Calculated properties

compound & case & theory & remark & result \\
\hline
substitutional Cu on the Ni sublattice at the NiAl(110)/N-terminated wurtzite AlN(000-1) coincidence interface & one solute atom per 0.93 nm², matched at 8:11 surface cells, rotated by 12.4°, AlN strained by 3.7% and -2.7% & GGA-PBEsol & the same calculation in r2SCAN missed its lab check; an idealized interface, with no sites tried inside the AlN; the conductor would break within itself first & Rice-Wang change in the work of separation per solute atom (negative if embrittling) (solute on the NiAl fracture surface) -0.10 eV \\
a free-standing (111) film of 10 cation layers cut from polar orthorhombic (Pca21) Hf0.5Zr0.5O2 & polar axis c, Hf and Zr in alternate planes, with 1 × (OH⁻ added on the positive face and H⁺ added on the negative face) per 45 Å² cell & r2SCAN+rVV10 & not checked against measurements & mean bond length of O bound to 2 cations (at the polarization's positive face) 2.02 Å; mean Bader charge of O bound to 2 cations (at the polarization's positive face) -1.28 e; mean bond length of O bound to 3 cations (at the polarization's positive face) 2.18 Å; mean Bader charge of O bound to 3 cations (at the polarization's positive face) -1.33 e; mean bond length of O bound to 4 cations (at the polarization's positive face) 2.19 Å; mean Bader charge of O bound to 4 cations (at the polarization's positive face) -1.35 e \\